At the harmonic transition-state theory on RPBE//rev-vdW-DF2 level, ZnCl* + * → Zn* + Cl* on Ir(111), with * a surface site shows a log10 of the forward rate constant in s⁻¹ (200 °C) of 2.7, a log10 of the forward rate constant in s⁻¹ (300 °C) of 4.3, a log10 of the forward rate constant in s⁻¹ (400 °C) of 5.4 and a log10 of the backward rate constant in s⁻¹ (300 °C, per site at unit coverages) of 11.4.
According to one-shot HSE06 on r2SCAN+rVV10 orbitals and geometries, a free-standing (110) film of 8 cation layers cut from polar orthorhombic (Pca21) ZrO2 (polar axis c, with 1 HCl taken up on each face per 37 Å² cell) (remark: not checked against measurements; sensitive to the arrangement of H; the k-mesh can miss a band edge) has an ionisation energy (mean of both faces) of 8.71 eV, an electron affinity (mean of both faces) of 3.12 eV and a computed band gap (counting any surface states) of 5.6 eV.
According to B3LYP-D4/C-PCM with 12 explicit outer waters, [Pt(C2H8N2)(H2O)2]2+ in water (square planar, singlet, ligand bound by 2 amine N; ligand, in any protonation state: ethylenediamine) has a mean bond length from Pt to the ligand's amine N of 2.034 Å, a mean bond length from Pt to water of 2.087 Å, a number of hydrogen bonds donated to the outer waters of 7 and a number of hydrogen bonds accepted from the outer waters of 2.
According to r2SCAN+rVV10, the reaction NH3 → NH2* + H* on Mo(110) (clean surface) (cell footprint 1.12 nm²) (remark: this method missed its lab check on barriers) has an activation barrier (from the adsorbed state) of 0.77 eV and a transition-state energy (relative to the separated reactants) of -0.44 eV.
According to detailed balance with unit sticking on optB88-vdW//rev-vdW-DF2, C2H2 on Si-terminated CoSi2(111) (remark: the same calculation in rev-vdW-DF2 missed its lab check on binding energies) has a log10 of the desorption rate constant in s⁻¹ (200 °C) of -7.3, a log10 of the desorption rate constant in s⁻¹ (300 °C) of -3.0 and a log10 of the desorption rate constant in s⁻¹ (400 °C) of 0.0.
According to HSE06-D3(BJ)//r2SCAN+rVV10 with a ωB97M-V cluster correction, the etch step (*Si)SiCl3 + Cl2(g) → *SiCl + SiCl4(g) (Cl2 breaking the last Si-Si back bond) on Si(111), with one H on each top Si atom (1.15 nm² cell) (remark: not checked against measurements) has an adsorption energy before reaction (negative if bound) of -0.28 eV, a reaction energy (from the separated reactants to the separated products) of -3.20 eV, a reaction energy (from the separated reactants to the adsorbed products, before desorption) of -3.44 eV and a desorption energy of the gaseous product of 0.24 eV.
At the LAK on r2SCAN geometries level, a Zn atom (bonded to 4 O; 2.82 Å from the defect) at an O vacancy (charge +2; the missing O was bonded to 3 In; nearest metals In at 2.2 Å, In at 2.5 Å, Ga at 2.7 Å, Zn at 2.7 Å and Zn at 2.8 Å) in amorphous 2:1:1 indium-gallium-zinc oxide (remark: such values missed their lab check; a learned potential made the glass; includes a lasting rearrangement of the glass) shows a quadrupole coupling C_Q of ⁶⁷Zn of 25.7 MHz.
According to r2SCAN+rVV10, a single Ru adatom on freestanding graphene with one C vacancy, lattice expanded 6% in both in-plane directions (remark: this method missed its lab check) has a binding energy (at its deepest site, against the free atom, positive if bound) of 9.44 eV, an energy relative to the free atom (at the transition state for passing through) of -8.05 eV, an energy relative to bulk Ru (at its deepest site) of -2.77 eV, an energy relative to bulk Ru (at the transition state for passing through) of -1.37 eV, an energy relative to an adatom on the pristine sheet (at its deepest site) of -7.23 eV and an energy relative to an adatom on the pristine sheet (at the transition state for passing through) of -5.83 eV.
According to LAK on r2SCAN geometries, β-Ga2O3:F (C2/m, [F] = 9.5×10²⁰ cm⁻³, on 1.67% of O sites) (periodically repeated neutral dopants, site with 3 Ga neighbors (1 tetrahedrally coordinated), r2SCAN lattice constants of the pristine host, site symmetry m, no SOC) (remark: the same calculation in HSE06 missed its lab check; another form is close in energy, and other methods may prefer it) has a Fermi level above the valence band edge of 4.201 eV, a rise of the absorption edge of 0.959 eV, an optical effective mass of the electrons of 0.429 m_e and a unscreened plasma energy of 1.75 eV.
At the r²SCAN level, (Y, Ge)-codoped Hf0.5Zr0.5O2 in the antipolar Pbca structure (12.5% and 6.25% cation substitution, respectively, with compensating vacancies at 3.12% of O sites) (zero external stress, random alloy modelled by one Hf13Zr13Y4Ge2O62 SQS) (remark: not checked against measurements) shows an energy relative to the polar Pca21 phase of 5.5 meV per formula unit.
According to PBEsol ΔSCF on HSE06 geometries, an O atom (bonded to 3 Al at 1.77 to 2.01 Å; 4.5 Å from the defect's centre; 5.1 Å into the amorphous Al2O3 from the interface at the N face (000-1) of Al0.25Ga0.75N) at an O vacancy (charge +2; 3.2 Å into the amorphous Al2O3 from the interface at the N face (000-1) of Al0.25Ga0.75N) in a stack of Al2O3/Al0.25Ga0.75N(0001) stack (remark: atoms' shifts narrowly missed their lab check; one small model of the interface; the glass has partly ordered; includes a wider rearrangement of the stack; atoms move off their sites) has a core-level O 1s binding-energy shift (relative to the mean line inside the amorphous Al2O3 without the defect) of -0.29 eV, an initial-state part of the O 1s shift (relative to the mean line inside the amorphous Al2O3 without the defect) of -0.19 eV and a final-state (screening) part of the O 1s shift (relative to the mean line inside the amorphous Al2O3 without the defect) of -0.10 eV.
At the r2SCAN on HSE06 geometries level, a C substitutional on Al (CAl) in α-Al2O3 (space group R-3c, no. 167) (charge +3, spin 1, about C1 symmetry, nucleus: Al with 6 O at 1.84 to 2.03 Å, 2.0 Å from the atom with the most spin) (remark: the isotropic part lacks core polarization) shows an isotropic ²⁷Al hyperfine coupling a of -10.5 MHz and an axial ²⁷Al hyperfine coupling b (A∥ = a + 2b) of -0.29 MHz.
According to RPBE on rescaled PBEsol geometries, a free-standing 0.68 nm thick (111) film of Pt (space group Fm-3m) (3 atomic layers) (remark: this method missed its lab check on elements' work functions) has a work function of 5.64 eV.
According to BEEF-vdW on rescaled rev-vdW-DF2 geometries, S in place of one Si atom in the top plane of the Si-terminated MnP-type RhSi(011) surface (indices refer to a cell with b < a < c) (remark: the same calculation in rev-vdW-DF2 missed its lab check on pure metals; reference state: run without spin, though it may be magnetic) has a segregation energy (from the like site 4.2 Å deep, negative if this site is favored) of -1.43 eV.
At the ωB97M-V//ωB97X-D3(BJ) level, gaseous HfCl3(OPh) (name: trichloro(phenoxo)hafnium) shows a change in the cation's energy on relaxing from the neutral's geometry of -0.42 eV and a change in the anion's energy on relaxing from the neutral's geometry of -0.87 eV.
According to harmonic transition-state theory on optB88-vdW//rev-vdW-DF2, dissociation of adsorbed HCHO into adsorbed HCO and an adsorbed H atom on Ni-terminated δ-Ni2Si(100) (axes b < a < c) (remark: the same calculation in rev-vdW-DF2 missed its lab check on barriers) has a log10 of the forward rate constant in s⁻¹ (200 °C) of 9.8, a log10 of the forward rate constant in s⁻¹ (300 °C) of 10.3, a log10 of the forward rate constant in s⁻¹ (400 °C) of 10.7, a log10 of the backward rate constant in s⁻¹ (300 °C, per site at unit coverages) of 9.1 and a log10 of the reaction probability per collision from the gas (300 °C) of 0.0.
At the HSE06-D3(BJ)//r2SCAN+rVV10 level, the reaction Mg (adatom) + In (top layer) → Mg (top layer) + In (adatom) (an adatom's exchange into the top layer) on clean InP(110) surface (cell cross-section 1.47 nm² parallel to the surface) (remark: not checked against measurements; its electronic state is in doubt) shows an activation barrier of 0.83 eV, a reverse barrier of 1.55 eV and an overall barrier (largest rise from any state to a later one) of 0.91 eV.
According to HSE06 ΔSCF on r2SCAN+rVV10 geometries, a C atom (in C6H16HfN2; bonded to 3 H and C; one of 2 alike) of reacted Hf(NEtMe)4 (split into C6H16HfN2 (on O and Si) and 2 × C3H8N (on Si)) on dried amorphous SiO2, with strained, exposed Si and 1.4 free OH per nm² (coverage 0.69 per nm²) (remark: not checked against measurements; one small patch, and a learned potential made the glass; the surface is metastable, as it has a lower form; other products may be lower) has a core-level C 1s binding-energy shift (relative to C bonded to 3 H and C in gaseous Hf(NEtMe)4) of -0.05 eV.
At the HSE06 level, Cd on W's site in free-standing monolayer 2H-WSe2 (remark: such values missed their lab check) shows a transition level above valence band (-1/-2) of 2.16 eV, a transition level below conduction band (-1/-2) of -0.08 eV and a transition level relative to the vacuum level (-1/-2) of -3.32 eV.
At the harmonic transition-state theory on RPBE//rev-vdW-DF2 level, the reaction Ru(tmm)(CO)3* → Ru(CO)3* + tmm* on Ru(0001) precovered with 10.1 O per nm² (1.59 nm² cell, tmm: trimethylenemethane) (remark: the barrier may be far too high, as the path may not begin at the reactant's lowest pose; DFT didn't follow the whole path; may be too fast, as any rise to the separated fragments isn't counted) shows a log10 of the reaction probability per collision from the gas (300 °C, if the layer doesn't block it) of -30.2.
At the PBEsol level, a single Mo adatom on a clean TiN(111) slab terminated by Ti (unreacted on the surface) (remark: the same calculation in r2SCAN+rVV10 missed its lab check; includes a change of the slab's own moment; the program warned about an electronic state; the slab's magnetism may be an artefact) shows a binding energy against the free atom (positive if bound) of 5.06 eV.
At the r²SCAN level, grain boundary diffusion of Al along the Σ5 (210)[001] symmetric tilt grain boundary in fcc Cu (remark: this method missed its lab check) shows a segregation energy from its most stable site in bulk Cu (negative if bound) of -0.16 eV.
According to HSE06 ΔSCF on r2SCAN geometries, an O atom (neighbours Zn at 1.92 Å (which has 4 O), Zn at 1.96 Å (4 O), Zn at 1.97 Å (4 O), Zn at 2.03 Å (4 O)) in amorphous 1:1:4 indium-gallium-zinc oxide (undefected host, quenched structure no. 4) (remark: not checked against measurements; a learned potential made the glass) has a core-level O 1s binding-energy shift (relative to its element's mean in the defect-free film) of -0.38 eV.
According to B2GP-PLYP-D3(BJ)//ωB97X-D3(BJ), the O-loss channel forming RuO(OH)⁻ in DEA to gaseous RuO2(OH) (remark: not checked against measurements; a ground state's spin is unsure) has a thermochemical threshold energy at 0 K of 3.43 eV.